Crystal, Space group, Theory, K0 [GPa]
Ca4RhIn3, "Pmm2, #25", SevenNet-l3i5 (machine-learned potential), 33
NaCdAsO4, "I-4, #82", SevenNet-0 (machine-learned potential), 34
BeZrIrAl, F-43m, PBEsol, 176
benitoite-type BaSi4O9, -, rigid-ion Morse (force field), 126
Na2ScTiS4, "P2/m, #10", SevenNet-0 (machine-learned potential), 51
NdZnAl, P-62m, PET-OMat-S (machine-learned potential), 64
Hf3C2N, P-3m1, PBEsol, 259
C6H8Ga2O4, P-1, r2SCAN+D3(BJ), 27
IrAg7, "Fm-3m, #225", SevenNet-l3i5 (machine-learned potential), 113
Ag2ZnSnSTe3, "Cm, #8", PET-MAD-S 1.6+D3(BJ) (machine-learned potential), 48
Sb2S2Se, "R3m, #160", PET-OMAD-S+D3(BJ) (machine-learned potential), 47
TaAgCu4, F-43m, SevenNet-l3i5 (machine-learned potential), 162